DFT results

K$_{3}$Si(NO$_{3}$)F$_{6}$ [P6$_{3}$/mmc, No. 194] was studied in r2SCAN, where its electron DOS mass m$_{de}$ equals 5.7 m_e, its effective density of states at the conduction band edge at room temperature equals 3.4e+20 cm⁻³, its energy of the next conduction band above the lowest one equals 0.00 eV, its effective hole mass equals 5.3 m_e, its effective hole mass for density of states calculations equals 7.0 m_e and its VB effective density of states at room temperature equals 4.7e+20 cm⁻³.

Within r2SCAN, NaLuAs2O7 [C2] is found to have an As 4p orbital occupancy per atom of 1.2, a DOS-weighted average of E − E$_{VBM}$ over occupied As 4p states of -4.44 eV, an O 2p orbital occupancy per atom of 5.0 and a DOS-weighted average of E − E$_{VBM}$ over occupied O 2p states of -2.04 eV.

K$_{2}$B$_{12}$F$_{12}$·4H$_{2}$O [P$\bar{1}$, No. 2] was studied in r2SCAN, where its mean Bader basin volume V$_{Bader}$ of K equals 20.4 Å3, its mean Bader basin volume V$_{Bader}$ of H equals 2.3 Å3, its mean Bader basin volume V$_{Bader}$ of B equals 5.7 Å3, its mean Bader basin volume V$_{Bader}$ of O equals 19.7 Å3 and its mean Bader basin volume V$_{Bader}$ of F equals 16.6 Å3.

Within r²SCAN with spin–orbit coupling, C$_{14}$H$_{14}$Cu$_{2}$I$_{2}$N$_{4}$ [C2/c, No. 15] is found to have a spin-splitting energy ΔE (VB) of 0.00 meV, a valence-band spin-splitting strength α$_{v}$ of 0.00 eV Å, a CB spin splitting of 0.00 meV and a linear spin-splitting coefficient of the conduction band of 0.00 eV Å.

NaEu(C$_{2}$O$_{4}$)(SO$_{3}$)·3H$_{2}$O [P$\bar{1}$, No. 2] was studied in r²SCAN+rVV10, where its shortest H–O bond length equals 0.97 Å, its shortest C–O bond length equals 1.25 Å, its shortest S–O bond length equals 1.52 Å, its shortest Na–O bond length equals 2.31 Å and its shortest Eu–O bond length equals 2.36 Å.

BaCo$_{6}$Ga$_{12}$ [R$\bar{3}$m, No. 166] was studied in r2SCAN, where its ΔE$_{f}$ equals -0.19 eV atom⁻¹.

TlSn(SO$_{4}$)$_{2}$ [R$\bar{3}$, No. 148] was studied in r2SCAN, where its Tl 6s orbital occupancy per atom equals 2.0, its DOS-weighted average of E − E$_{VBM}$ over occupied Tl 6s states equals -3.89 eV, its Tl 6p orbital occupancy per atom equals 0.4, its DOS-weighted average of E − E$_{VBM}$ over occupied Tl 6p states equals -5.38 eV, its Sn 5s orbital occupancy per atom equals 1.3 and its DOS-weighted average of E − E$_{VBM}$ over occupied Sn 5s states equals -5.42 eV.

Ti$_{4}$N$_{3}$S [P6$_{3}$/mmc, No. 194] was studied in r2SCAN, where its atomic volume equals 10.7 Å³ per atom.

Within r2SCAN, CsAlPH [P6$_{3}$mc, No. 186] is found to have a Cs 5p orbital occupancy per atom of 5.9, a DOS-weighted average of E − E$_{VBM}$ over occupied Cs 5p states of -8.80 eV, an Al 3p orbital occupancy per atom of 1.8, a P 3p orbital occupancy per atom of 4.2, a DOS-weighted average of E − E$_{VBM}$ over occupied P 3p states of -1.32 eV and a H 1s orbital occupancy per atom of 1.3.

Within r2SCAN, PdAsO$_{4}$·H$_{2}$O [C2/c, No. 15] is found to have a net magnetic moment μ of 0.00 μ_B/atom.

HfFeRhSn [F$\bar{4}$3m, No. 216] was studied in r2SCAN, where its abs. cross section per particle volume (small sphere in water, 400–700 nm) equals 11 μm²/μm³ and its abs. cross section per particle volume (small sphere in water, 700–1350 nm) equals 5.9 μm²/μm³.

TaPd3Au2 [Cmmm] was studied in r2SCAN, where its Fermi-level DOS including spin-orbit effects equals 0.34 per eV per atom.